Calculated properties

MnPdTe2(10-10) surface (space group #164), slab thickness = 7.1 Å by DFT-PBEsol -> electronic density of states near the Fermi level (within about 0.2 eV) 0.572 states/eV per atom, spin polarisation near the Fermi level 25.70 %, maximum atom-resolved spin moment 3.722 μB
TaVC2 (space group #123) by DFT (r2SCAN) -> electronic density of states near the Fermi level (within about 0.2 eV) 0.480 states/eV per atom, Fermi-surface average of v_F 5.437 10⁵ m/s
Mg3Au, film, in (0001) orientation,, roughly 8 Å in thickness, outermost Mg sites occupied by Hg by DFT (LDA) -> electronic density of states near the Fermi level (within about 0.2 eV) 0.395 states/eV per atom
Bi3Se2S(11-20) surface (space group #164), slab thickness = 9.0 Å by DFT-PBEsol (remark: doubtful) -> electronic density of states near the Fermi level (within about 0.2 eV) 0.421 states/eV per atom
AgAl(11-20) surface (space group #187), slab thickness = 7.3 Å by DFT-PBE -> electronic density of states near the Fermi level (within about 0.2 eV) 0.294 states/eV per atom
TiAlC2 (space group R-3m), (10-10) surface, 4.4 Å film by DFT-PBE -> electronic density of states near the Fermi level (within about 0.2 eV) 0.484 states/eV per atom
W5Mo(010) surface (space group #65), slab thickness = 8.9 Å by optB88-vdW -> electronic density of states near the Fermi level (within about 0.2 eV) 0.743 states/eV per atom
TiMoSi2 (space group #11) by optB88-vdW -> electronic density of states near the Fermi level (within about 0.2 eV) 0.577 states/eV per atom
TiNbSi4 (space group F222), (110) surface, 6.2 Å film by DFT-PBE -> electronic density of states near the Fermi level (within about 0.2 eV) 0.608 states/eV per atom
PtCu, film, in (11-20) orientation,, thickness ≈ 10 Å, indexed as {110} in the underlying cubic cell by AM05 (remark: doubtful) -> electronic density of states near the Fermi level (within about 0.2 eV) 0.571 states/eV per atom
MgSi (space group P-1), (010) surface, 5.8 Å film by RPBE -> electronic density of states near the Fermi level (within about 0.2 eV) 0.292 states/eV per atom
TiSi2-type titanium digermanide(100) surface, slab thickness = 3.7 Å by DFT (r2SCAN) -> electronic density of states near the Fermi level (within about 0.2 eV) 0.656 states/eV per atom
Pd2GeSi (space group #31) by WC -> electronic density of states near the Fermi level (within about 0.2 eV) 0.241 states/eV per atom
TiNbGe4 (space group #22) by DFT-PBEsol -> electronic density of states near the Fermi level (within about 0.2 eV) 0.345 states/eV per atom
TiTaC2(10-10) surface (space group #166), slab thickness = 5.4 Å by DFT-PBEsol -> electronic density of states near the Fermi level (within about 0.2 eV) 0.641 states/eV per atom
rock salt manganese monoxide(001) surface (space group #225), slab thickness = 13.3 Å by DFT-PBE (remark: not the ground state; doubtful) -> electronic density of states near the Fermi level (within about 0.2 eV) 0.367 states/eV per atom
LaFeSi, film, in (100) orientation,, film thickness ~8 Å, plane indexed on the ordered lattice by DFT-PBEsol -> electronic density of states near the Fermi level (within about 0.2 eV) 1.207 states/eV per atom
Co2Al5(100) surface (space group #12), slab thickness = 11.1 Å by DFT-PBE -> electronic density of states near the Fermi level (within about 0.2 eV) 0.540 states/eV per atom
Fe2AsI(11-20) surface (space group #187), slab thickness = 3.7 Å by DFT-PBEsol -> electronic density of states near the Fermi level (within about 0.2 eV) 1.153 states/eV per atom, spin polarisation near the Fermi level -79.01 %, maximum atom-resolved spin moment 2.369 μB
Al (space group Fm-3m) by DFT-PBEsol -> electronic density of states near the Fermi level (within about 0.2 eV) 0.395 states/eV per atom, Fermi-surface average of v_F 14.29 10⁵ m/s
TiPdSi2(010) surface (space group #11), slab thickness = 5.3 Å by DFT (LDA) -> electronic density of states near the Fermi level (within about 0.2 eV) 0.749 states/eV per atom
NaAlGe(100) surface (space group #129), slab thickness = 8.3 Å by DFT-PBEsol -> electronic density of states near the Fermi level (within about 0.2 eV) 0.137 states/eV per atom
MnFeGe2 (space group P21) by DFT-PBE -> electronic density of states near the Fermi level (within about 0.2 eV) 0.696 states/eV per atom, spin polarisation near the Fermi level -64.47 %, maximum atom-resolved spin moment 1.956 μB
rhombohedral bismuth(11-20) surface (space group #166), slab thickness = 13.7 Å by PBE+D3(BJ) -> electronic density of states near the Fermi level (within about 0.2 eV) 0.312 states/eV per atom
TiMoN2(11-20) surface (space group #187), slab thickness = 7.2 Å by DFT-PBE -> electronic density of states near the Fermi level (within about 0.2 eV) 0.782 states/eV per atom
GaTaTe4 (space group #10), 2D sheet, 2 layers thick by DFT (r2SCAN) -> electronic density of states near the Fermi level (within about 0.2 eV) 0.377 states/eV per atom
CuSnS2 (space group #99), 2D sheet, 3 layers thick by rev-vdW-DF2 -> electronic density of states near the Fermi level (within about 0.2 eV) 0.417 states/eV per atom
WTiO4(100) surface (space group #65), slab thickness = 13.3 Å by DFT-PBE -> electronic density of states near the Fermi level (within about 0.2 eV) 0.497 states/eV per atom
SnGe3 (space group #160) by DFT-PBE -> electronic density of states near the Fermi level (within about 0.2 eV) 0.080 states/eV per atom
MoCo, film, in (101) orientation,, approx. thickness: 8 Å, orientation: {111} (parent cubic basis), substitution: Ir for outermost Co by r²SCAN+SOC -> electronic density of states near the Fermi level (within about 0.2 eV) 0.949 states/eV per atom
NaBi, film, in (110) orientation,, approx. thickness: 12 Å, orientation: {100} (parent cubic basis), substitution: Li for outermost Na by PBE+rVV10L (remark: doubtful) -> electronic density of states near the Fermi level (within about 0.2 eV) 0.615 states/eV per atom
δ-titanium dihydride(110) surface, slab thickness = 4.6 Å by DFT-PBEsol -> electronic density of states near the Fermi level (within about 0.2 eV) 0.569 states/eV per atom